## zinc-blende InP (space group F-43m, No. 216), platinum substituting for indium (Pt(In)), overall spin moment 3 μB when the defect charge is 0, 2 μB when it is -1
r²SCAN + one-dimensional multiphonon theory with HSE06 coupling results
remark: the spin is unsure; from an extrapolated curve; such values missed their lab check badly, and real capture can be far faster
electron capture cross-section σn at 300 K via direct multiphonon emission, defect charge q = 0 before capture: 4.2e-17 cm²

## 4H-SiC (space group P63mc), P on C's site next to a vacancy of C, on the hexagonal site of C and the quasi-cubic site of C, net spin 1 μB at charge +2 and 0 μB at charge +1, in a metastable form at charge +2
HSE06 + one-dimensional multiphonon theory results
remark: from an extrapolated curve; other routes probably dominate; such values missed their lab check badly, and real capture can be far faster
electron capture cross-section σn at 300 K via direct multiphonon emission, defect charge q = +2 before capture: 1.9e-22 cm²
electron capture cross-section σn at 150 K via direct multiphonon emission, defect charge q = +2 before capture: 8.6e-23 cm²
electron capture cross-section σn at 450 K via direct multiphonon emission, defect charge q = +2 before capture: 7.2e-22 cm²
electron trapping coefficient at 300 K via direct multiphonon emission, trap charge state +2 prior to capture: 3.8e-15 cm³/s
local Arrhenius activation energy of the electron-capture cross-section σn at about 300 K, trap charge +2 before capture: 0.06 eV

## beta-Ga2O3 (space group C2/m), Ca on Ga's site next to a vacancy of Ga, on the Ga site with 4 O neighbours at a mean 1.84 Å and the Ga site with 6 O neighbours at a mean 2.00 Å, net spin 0 μB at charge -2 and 1 μB at charge -3, in a metastable form at charge -2
HISS + one-dimensional multiphonon theory with HSE06 coupling results
remark: one charge is never the lowest (negative U); may be a broken-symmetry spin state; the pair isn't bound at some charges; an unsure charge correction; the host also self-traps holes; from an extrapolated curve; other routes probably dominate; near or past the s-wave limit, so it only shows fast capture; such values missed their lab check badly, and real capture can be far faster
hole capture cross section by direct multiphonon emission at 300 K for the defect in charge state -3: 6.9e-15 cm²

## diamond cubic Si (space group Fd-3m), Au on Si's site next to interstitial vanadium (V, which isn't a vacancy), net spin 2 μB at charge +2 and 1 μB at charge +1
HISS + one-dimensional multiphonon theory with HSE06 coupling results
remark: may be a broken-symmetry spin state; such values missed their lab check badly, and real capture can be far faster
hole capture cross section by direct multiphonon emission at 300 K for the defect in charge state +1: 5.6e-16 cm²

## monoclinic O2Zr (space group P2_1/c, No. 14), nickel substituting for zirconium (Ni(Zr)), overall spin moment 1 μB when the defect charge is -1, 2 μB when it is -2
DD-r²SCAN + one-dimensional multiphonon theory with HSE06 coupling results
remark: the host also self-traps holes; from an extrapolated curve; near or past the s-wave limit, so it only shows fast capture; depends on where the coupling is taken; such values missed their lab check badly, and real capture can be far faster
hole capture cross section by direct multiphonon emission at 300 K for the defect in charge state -2: 6.3e-15 cm²

## ordered Hf0.5Zr0.5O2 (space group Pc, No. 7), nitrogen substituting for oxygen (N(O)), O site, 2 Hf + 2 Zr neighbours at a mean 2.19 Å, net moment 1 μB at charge 0 and 0 μB at charge -1, metastable form at charge 0
HISS + one-dimensional multiphonon theory with HSE06 coupling results
remark: one charge is never the lowest (negative U); the host also self-traps holes; from an extrapolated curve; depends on where the coupling is taken; such values missed their lab check badly, and real capture can be far faster
hole capture cross section by direct multiphonon emission at 300 K for the defect in charge state -1: 9.3e-16 cm²

## wurtzite AlN (space group P6_3mc, No. 186), rhenium substituting for aluminum (Re(Al)), N↑ − N↓ equivalent to 0 μB at q = 0 and 1 μB at q = -1, higher-lying local minimum at q = -1
DD-r²SCAN + one-dimensional multiphonon theory with HSE06 coupling results
remark: such values missed their lab check badly, and real capture can be far faster
electron capture cross-section σn at 300 K via direct multiphonon emission, defect charge q = 0 before capture: 1.7e-17 cm²

## β-N4Si3 (space group P6_3/m, No. 176), oxygen-oxygen pair (O(i)–O(i)), N↑ − N↓ equivalent to 0 μB at q = 0 and 1 μB at q = -1, higher-lying local minimum at q = -1
HISS + one-dimensional multiphonon theory with HSE06 coupling results
remark: a lower electronic state was found; depends on where the coupling is taken; such values missed their lab check badly, and real capture can be far faster
hole capture cross section by direct multiphonon emission at 300 K for the defect in charge state -1: 3e-15 cm²

## rutile O2Ti (space group P4_2/mnm, No. 136), yttrium substituting for titanium (Y(Ti)), overall spin moment 1 μB when the defect charge is 0, 0 μB when it is -1
HSE06 + one-dimensional multiphonon theory results
remark: depends on the cell's size; other routes probably dominate; such values missed their lab check badly, and real capture can be far faster
electron capture cross-section σn at 300 K via direct multiphonon emission, defect charge q = 0 before capture: 8.8e-24 cm²
electron capture cross-section σn at 450 K via direct multiphonon emission, defect charge q = 0 before capture: 8.4e-23 cm²
electron trapping coefficient at 300 K via direct multiphonon emission, trap charge state 0 prior to capture: 1.1e-16 cm³/s
local Arrhenius activation energy of the electron-capture cross-section σn at about 300 K, trap charge 0 before capture: 0.13 eV

## baddeleyite-type HfO2, titanium-magnesium pair (Ti(Hf)–Mg(Hf)), overall spin moment 1 μB when the defect charge is -1, 0 μB when it is -2
DD-r²SCAN + one-dimensional multiphonon theory with HSE06 coupling results
remark: one charge is never the lowest (negative U); the host also self-traps holes; from an extrapolated curve; near or past the s-wave limit, so it only shows fast capture; such values missed their lab check badly, and real capture can be far faster
hole capture cross section by direct multiphonon emission at 300 K for the defect in charge state -2: 2.4e-12 cm²

## Ge-I, carbon-bismuth pair (C(Ge)–Bi(Ge)), overall spin moment 1 μB when the defect charge is 0, 0 μB when it is -1
HSE06 + one-dimensional multiphonon theory results
remark: from an extrapolated curve; other routes probably dominate; such values missed their lab check badly, and real capture can be far faster
hole capture cross section by direct multiphonon emission at 300 K for the defect in charge state -1: 1.2e-18 cm²
hole capture cross section by direct multiphonon emission at 150 K for the defect in charge state -1: 3e-21 cm²
hole capture cross section by direct multiphonon emission at 450 K for the defect in charge state -1: 2.7e-17 cm²
hole capture coefficient Cp at 300 K by direct multiphonon capture, initial charge state -1: 2.2e-11 cm³/s
local Arrhenius activation energy of the cross-section for capturing a hole at charge -1, near 300 K: 0.22 eV

## α-quartz O2Si (space group P3_221, No. 154), lithium-magnesium pair (Li(i)–Mg(Si)), overall spin moment 1 μB when the defect charge is 0, 0 μB when it is -1
r²SCAN + one-dimensional multiphonon theory with HSE06 coupling results
remark: the carrier changes its orbital on the way; from an extrapolated curve; other routes probably dominate; near or past the s-wave limit, so it only shows fast capture; such values missed their lab check badly, and real capture can be far faster
hole capture cross section by direct multiphonon emission at 300 K for the defect in charge state -1: 3.9e-14 cm²